compound & space group & system & method & result \\
\hline
MgNiAl3 & P21/m & - & G₀W₀@r²SCAN & τ$_{e}$ at 2 eV (G₀W₀) 11.6 fs; hot-electron inelastic mean free path at 2 eV calculated with G0W0 9.1 nm; hot-electron inelastic mean free path at 5 eV calculated with G0W0 2.19 nm; G0W0 hole lifetime at 2 eV 9.6 fs; G0W0 hole inelastic mean free path at 2 eV 1.8 nm \\
monoclinic In$_{2}$Sc$_{3}$Te$_{6}$ & No. 12 & - & G₀W₀@r²SCAN & τ$_{e}$ at 2 eV (G₀W₀) 8.2 fs; hot-electron inelastic mean free path at 2 eV calculated with G0W0 1.3 nm; hot-electron inelastic mean free path at 5 eV calculated with G0W0 0.8 nm; G0W0 hole lifetime at 2 eV 6.0 fs; G0W0 hole inelastic mean free path at 2 eV 1.2 nm \\
orthorhombic SnInZr & No. 63 & - & G₀W₀@r²SCAN & τ$_{e}$ at 2 eV (G₀W₀) 9.3 fs; hot-electron inelastic mean free path at 2 eV calculated with G0W0 3.3 nm; hot-electron inelastic mean free path at 5 eV calculated with G0W0 1.2 nm; G0W0 hole lifetime at 2 eV 7.6 fs; G0W0 hole inelastic mean free path at 2 eV 4.1 nm \\
hexagonal Pd$_{2}$SbTe & No. 187 & - & G₀W₀@r²SCAN & τ$_{e}$ at 2 eV (G₀W₀) 6.0 fs; hot-electron inelastic mean free path at 2 eV calculated with G0W0 4.0 nm; hot-electron inelastic mean free path at 5 eV calculated with G0W0 2.1 nm; G0W0 hole lifetime at 2 eV 8.4 fs; G0W0 hole inelastic mean free path at 2 eV 3.4 nm \\
tetragonal V$_{2}$B & No. 140 & - & G₀W₀@r²SCAN & τ$_{e}$ at 2 eV (G₀W₀) 6.4 fs; hot-electron inelastic mean free path at 2 eV calculated with G0W0 1.9 nm; hot-electron inelastic mean free path at 5 eV calculated with G0W0 0.5 nm; G0W0 hole lifetime at 2 eV 6.0 fs; G0W0 hole inelastic mean free path at 2 eV 1.2 nm \\
cubic Cr$_{2}$Mo & No. 227 & - & G₀W₀@r²SCAN & τ$_{e}$ at 2 eV (G₀W₀) 5.1 fs; hot-electron inelastic mean free path at 2 eV calculated with G0W0 1.3 nm; hot-electron inelastic mean free path at 5 eV calculated with G0W0 0.8 nm; G0W0 hole lifetime at 2 eV 6.0 fs; G0W0 hole inelastic mean free path at 2 eV 1.1 nm \\
CaMgAu & Pnma & - & G₀W₀@r²SCAN & τ$_{e}$ at 2 eV (G₀W₀) 5.7 fs; hot-electron inelastic mean free path at 2 eV calculated with G0W0 1.7 nm; hot-electron inelastic mean free path at 5 eV calculated with G0W0 0.303 nm; G0W0 hole lifetime at 2 eV 3.1 fs; G0W0 hole inelastic mean free path at 2 eV 1.7 nm \\
tetragonal In$_{3}$ZnMg$_{4}$ & No. 123 & - & G₀W₀@r²SCAN & τ$_{e}$ at 2 eV (G₀W₀) 11.5 fs; hot-electron inelastic mean free path at 2 eV calculated with G0W0 15.8 nm; hot-electron inelastic mean free path at 5 eV calculated with G0W0 3.3 nm; G0W0 hole lifetime at 2 eV 7.7 fs; G0W0 hole inelastic mean free path at 2 eV 9.5 nm \\
trigonal ZnRh$_{3}$Sc$_{2}$ & No. 164 & - & G₀W₀@r²SCAN & τ$_{e}$ at 2 eV (G₀W₀) 15.4 fs; hot-electron inelastic mean free path at 2 eV calculated with G0W0 4.7 nm; hot-electron inelastic mean free path at 5 eV calculated with G0W0 1.1 nm; G0W0 hole lifetime at 2 eV 8.5 fs; G0W0 hole inelastic mean free path at 2 eV 1.85 nm \\
1T-HfTe2 & P-3m1 & - & G₀W₀@r²SCAN & τ$_{e}$ at 2 eV (G₀W₀) 5.0 fs; hot-electron inelastic mean free path at 2 eV calculated with G0W0 1.58 nm; hot-electron inelastic mean free path at 5 eV calculated with G0W0 1.7 nm; G0W0 hole lifetime at 2 eV 7.2 fs; G0W0 hole inelastic mean free path at 2 eV 3.4 nm \\
orthorhombic CoSc$_{3}$C$_{4}$ & No. 71 & - & G₀W₀@r²SCAN & τ$_{e}$ at 2 eV (G₀W₀) 5.8 fs; hot-electron inelastic mean free path at 2 eV calculated with G0W0 2.01 nm; hot-electron inelastic mean free path at 5 eV calculated with G0W0 0.5 nm; G0W0 hole lifetime at 2 eV 3.4 fs; G0W0 hole inelastic mean free path at 2 eV 0.6 nm \\
La2Rh3Bi2 & I213 & - & G₀W₀@r²SCAN & τ$_{e}$ at 2 eV (G₀W₀) 10.5 fs; hot-electron inelastic mean free path at 2 eV calculated with G0W0 1.6 nm; hot-electron inelastic mean free path at 5 eV calculated with G0W0 0.5 nm; G0W0 hole lifetime at 2 eV 5.7 fs; G0W0 hole inelastic mean free path at 2 eV 0.51 nm \\
hexagonal GaZnSr & No. 194 & start: r²SCAN & G₀W₀@r²SCAN & τ$_{e}$ at 2 eV (G₀W₀) 4.3 fs; hot-electron inelastic mean free path at 2 eV calculated with G0W0 3.1 nm; G0W0 hole lifetime at 2 eV 2.2 fs; G0W0 hole inelastic mean free path at 2 eV 1.8 nm; hot-electron inelastic mean free path at 5 eV calculated with G0W0 1.1 nm \\
cubic AlNbPd$_{2}$ & No. 225 & - & G₀W₀@r²SCAN & τ$_{e}$ at 2 eV (G₀W₀) 2.3 fs; hot-electron inelastic mean free path at 2 eV calculated with G0W0 1.5 nm; hot-electron inelastic mean free path at 5 eV calculated with G0W0 1.2 nm; G0W0 hole lifetime at 2 eV 4.1 fs; G0W0 hole inelastic mean free path at 2 eV 2.2 nm \\
monoclinic Sb$_{3}$Te$_{2}$Se$_{2}$ & No. 12 & - & G₀W₀@r²SCAN & τ$_{e}$ at 2 eV (G₀W₀) 6.0 fs; hot-electron inelastic mean free path at 2 eV calculated with G0W0 3.4 nm; hot-electron inelastic mean free path at 5 eV calculated with G0W0 2.35 nm; G0W0 hole lifetime at 2 eV 14.8 fs; G0W0 hole inelastic mean free path at 2 eV 7.0 nm \\
tetragonal ditungsten boride & No. 140 & - & G₀W₀@r²SCAN & τ$_{e}$ at 2 eV (G₀W₀) 9.3 fs; hot-electron inelastic mean free path at 2 eV calculated with G0W0 5.4 nm; hot-electron inelastic mean free path at 5 eV calculated with G0W0 0.9 nm; G0W0 hole lifetime at 2 eV 9.4 fs; G0W0 hole inelastic mean free path at 2 eV 4.2 nm \\
Nb2S & C2/m & - & G₀W₀@r²SCAN & τ$_{e}$ at 2 eV (G₀W₀) 7.7 fs; hot-electron inelastic mean free path at 2 eV calculated with G0W0 2.0 nm; hot-electron inelastic mean free path at 5 eV calculated with G0W0 0.5 nm; G0W0 hole lifetime at 2 eV 5.9 fs; G0W0 hole inelastic mean free path at 2 eV 1.0 nm \\
hexagonal CuBaAs & No. 194 & - & G₀W₀@r²SCAN & τ$_{e}$ at 2 eV (G₀W₀) 8.3 fs; hot-electron inelastic mean free path at 2 eV calculated with G0W0 4.1 nm; hot-electron inelastic mean free path at 5 eV calculated with G0W0 1.6 nm; G0W0 hole lifetime at 2 eV 8.5 fs; G0W0 hole inelastic mean free path at 2 eV 2.8 nm \\
In4Se & I4/m & - & G₀W₀@r²SCAN & τ$_{e}$ at 2 eV (G₀W₀) 9.2 fs; hot-electron inelastic mean free path at 2 eV calculated with G0W0 8.5 nm; hot-electron inelastic mean free path at 5 eV calculated with G0W0 1.8 nm; G0W0 hole lifetime at 2 eV 13.4 fs; G0W0 hole inelastic mean free path at 2 eV 8.7 nm \\
monoclinic AlAu & No. 11 & start: r²SCAN & G₀W₀@r²SCAN & τ$_{e}$ at 2 eV (G₀W₀) 20.5 fs; hot-electron inelastic mean free path at 2 eV calculated with G0W0 20.1 nm; G0W0 hole lifetime at 2 eV 13.6 fs; G0W0 hole inelastic mean free path at 2 eV 13.6 nm; hot-electron inelastic mean free path at 5 eV calculated with G0W0 3.7 nm \\
cubic SnZnNi & No. 216 & - & G₀W₀@r²SCAN & τ$_{e}$ at 2 eV (G₀W₀) 9.7 fs; hot-electron inelastic mean free path at 2 eV calculated with G0W0 9.3 nm; hot-electron inelastic mean free path at 5 eV calculated with G0W0 3.2 nm; G0W0 hole lifetime at 2 eV 4.9 fs; G0W0 hole inelastic mean free path at 2 eV 0.72 nm \\
tetragonal Co$_{2}$YB$_{2}$C & No. 139 & - & G₀W₀@r²SCAN & τ$_{e}$ at 2 eV (G₀W₀) 4.5 fs; hot-electron inelastic mean free path at 2 eV calculated with G0W0 2.5 nm; hot-electron inelastic mean free path at 5 eV calculated with G0W0 1.3 nm; G0W0 hole lifetime at 2 eV 2.5 fs; G0W0 hole inelastic mean free path at 2 eV 0.4 nm \\
BaPd2Sn & Pmmn & - & G₀W₀@r²SCAN & τ$_{e}$ at 2 eV (G₀W₀) 5.0 fs; hot-electron inelastic mean free path at 2 eV calculated with G0W0 2.4 nm; hot-electron inelastic mean free path at 5 eV calculated with G0W0 0.8 nm; G0W0 hole lifetime at 2 eV 8.4 fs; G0W0 hole inelastic mean free path at 2 eV 1.3 nm \\
hexagonal TiHf$_{2}$N & No. 194 & start: r²SCAN & G₀W₀@r²SCAN & τ$_{e}$ at 2 eV (G₀W₀) 3.1 fs; hot-electron inelastic mean free path at 2 eV calculated with G0W0 1.1 nm; G0W0 hole lifetime at 2 eV 2.0 fs; G0W0 hole inelastic mean free path at 2 eV 0.58 nm; hot-electron inelastic mean free path at 5 eV calculated with G0W0 0.6 nm \\